Simulation summary

Formula  Case  Theory  Remark  Result
dissociation of Zn(acac)* into Zn* and acac* on Ru(0001)  acac: acetylacetonate  optB88-vdW//rev-vdW-DF2  this method puts whole depositions too far uphill  reaction energy E_rxn, non-interacting separate adsorbates -0.37 eV
*C2H2 + *O → *CHC + *OH on Mo(111)  -  r²SCAN+rVV10//rev-vdW-DF2  not checked against measurements  reaction energy E_rxn, non-interacting separate adsorbates 0.25 eV
amorphous SiO2 network  reaction Si-O + CH3OH → Si-OCH3 + H-O of one molecule with one Si-O bond, one representative site, d(Si–O) = 1.63 Å, ∠Si–O–Si = 126°, attacked Si bound to 4 O, leaving O to 2 Si  r²SCAN on r²SCAN+rVV10 geometries  the same calculation in r2SCAN+rVV10 missed its lab check on reaction energies; a learned potential made the glass  energy change on reaction, starting from the free gas and the gas-free glass (negative when favoured) 1.11 eV